PET-OMat-S (machine-learned potential) run on Fe₂Co₃PtNi₂ in #65 finished: bulk modulus = 186 GPa
PBEsol run on CaMn₃SiGe₃O₁₂ in #148 (remark: not the ground state) finished: bulk modulus = 205 GPa
rev-vdW-DF2 run on TeS2 in P212121 finished: bulk modulus = 17 GPa
PBEsol run on Ru₂In₃Pb in #51 finished: bulk modulus = 107 GPa
r2SCAN run on Ti₈Ni₃Ag in #123 finished: bulk modulus = 142 GPa
PET-OMat-S (machine-learned potential) run on Ta2Ru5Co in P4/mmm finished: bulk modulus = 262 GPa
PBEsol run on LiTaRhTl in F-43m finished: bulk modulus = 158 GPa
r2SCAN run on CsRb₃Gd₄S₈ in #166 finished: bulk modulus = 44 GPa